Computed values

When a slab cut parallel to the (110) plane of RhPtPd2Ga2 (about 7 Å thick (on the ordered crystal's own axes), with Sn for the outermost Ga) is calculated with SG4, the electronic DOS in a window of about ±0.2 eV centered on the Fermi energy is 0.580 states/eV per atom.

When a substitutional germanium impurity at the carbon site (Ge(C)) (site 1 of 2) in Hf8C3N4 [C2/m, No. 12] (1 in 6) is calculated with r²SCAN+SOC, the electronic DOS in a window of about ±0.4 eV centered on the Fermi energy is 0.245 states/eV per atom.

We ran rVV10 on a neutral vacancy on the antimony sublattice (V(Sb)) (site 1 of 2) in Sb3Se4 [R-3m, No. 166] (49-atom cell, Se-rich) and found that its defect formation enthalpy ΔHf is -1.2 eV.

We ran HSE06 on a substitutional tantalum impurity at the tungsten site (Ta(W)) in hP12-WB2 [P6_3/mmc, No. 194] (1 in 16) and found that its substitutional energy is -1.3 eV.

We ran r²SCAN+rVV10 on the (11-20) facet of SrMgPd2 [R-3m, No. 166] (9.0 Å film) and found that its calculated VBM–CBM gap is 0.0 eV.

We ran SG4 on W2IrRhNi8 [P-4m2] and found that its electronic DOS in a window of about ±0.4 eV centered on the Fermi energy is 1.057 states/eV per atom.

When neutral copper on the tungsten site (Cu(W)) (site 2 of 3) in W4IrCuAl10 [P4/mmm, No. 123] (32-atom cell, from the pure elements) is calculated with PET-OMat-S (machine-learned potential), the defect formation enthalpy ΔHf is -0.1 eV.

When Cd2HgZn3S6 [Pm, No. 6] is calculated with GGA-PBEsol, the VRH shear modulus G is 23.37 GPa, the E_VRH is 62.88 GPa and the Voigt-Reuss-Hill Poisson ratio ν_VRH is 0.346.

We ran PBEsol+DMFT on a substitutional iron impurity at the tungsten site (Fe(W)) in V2W [Fd-3m, No. 227] (25% Fe) and found that its long-time d-shell moment in the paramagnet (maximum over sites) is 1.506 Bohr magnetons and its largest instantaneous d-shell magnetic moment is 2.275 Bohr magnetons.

We ran r²SCAN on neutral aluminum on the scandium site (Al(Sc)) (site 1 of 4) in ordered Sc0.625Al0.375N [P4mm, No. 99] (32-atom cell) and found that its calculated widest band gap in the vicinity of the Fermi level is 0.869 eV and its calculated HOMO-LUMO gap is 0.869 eV.

We ran PBEsol+DMFT on Zn substituting for V in MgVO3 [Cmcm] (25% Zn) and found that its long-time d-shell moment in the paramagnet (maximum over sites) is 1.016 Bohr magnetons and its largest instantaneous d-shell magnetic moment is 1.634 Bohr magnetons.

When Hf substituting for Ga in spinel ZnGa2O4 [Fd-3m] (1 in 8) is calculated with LDA (remark: doubtful: it includes the strain energy of another functional's geometry), the substitutional energy is -2.0 eV.

When the (100) facet of La3B4 [Immm, No. 71] (7.9 Å film) is calculated with HISS, the calculated VBM–CBM gap is 0.0 eV.

When Zn substituting for Al (13-fold site) in Mn3Al9Si [P63/mmc] (1 in 18) is calculated with r²SCAN, the substitutional energy is 0.3 eV.

When the (10-10) facet of Zr2Co3Al [P6_3/mmc, No. 194] (13.1 Å film) is calculated with r²SCAN, the electronic DOS in a window of about ±0.2 eV centered on the Fermi energy is 0.921 states/eV per atom.

We ran SOGGA on the (110) surface of BiGaSe3 [P21/m] (13.9 Å film) (remark: doubtful: it includes the strain energy of another functional's geometry) and found that its γ_surf is 0.3 J m-2.

When MoWPt2 [C2/m] is calculated with vdW-DF2, the E_form is -0.2 eV per atom.

We ran MS1 on a substitutional germanium impurity at the arsenic site (Ge(As)) (next to 4 Ga) in Ga5Al3N6As2 [P3m1, No. 156] (1 in 6) and found that its electronic DOS in a window of about ±0.4 eV centered on the Fermi energy is 0.100 states/eV per atom.

When ordered Zn0.5Cd0.5O [Cm, No. 8] is calculated with CHGNet 0.3.0 (machine-learned potential), the Debye temperature from elastic constants is 280.7 K.

When the (001) facet of Ru4Ni3 [C2/m, No. 12] (15.2 Å film) is calculated with GGA-PBEsol, the γ_surf is 2.9 J m-2.

We ran HSE06+D3(BJ) on a neutral Te interstitial in Ti2SbTe2 [R-3m] (35-atom cell, from the pure elements) (remark: doubtful: it includes the strain energy of another functional's geometry) and found that its defect formation enthalpy ΔHf is 1.0 eV.

When a neutral Ni vacancy in SrMoNiP2 [I-4m2] (25-atom cell, from the pure elements) is calculated with GGA-PBEsol, the defect formation enthalpy ΔHf is 1.8 eV.

When neutral copper on the ruthenium site (Cu(Ru)) in RuNi6Cu [P4/mmm, No. 123] (32-atom cell) is calculated with GGA-PBEsol, the mean radial displacement of the defect's first coordination shell (positive outward) is -0.001 Å and the maximum host-atom displacement is 0.005 Å.

We ran PET-OMat-S (machine-learned potential) on Sc4IrCo2 [R-3m, No. 166] and found that its VRH shear modulus G is 36.95 GPa, its E_VRH is 98.63 GPa, its elastic stiffness constant C11 is 151.9 GPa, its elastic stiffness constant C12 is 75.46 GPa, its elastic stiffness constant C13 is 78.90 GPa and its elastic stiffness constant C33 is 127.3 GPa.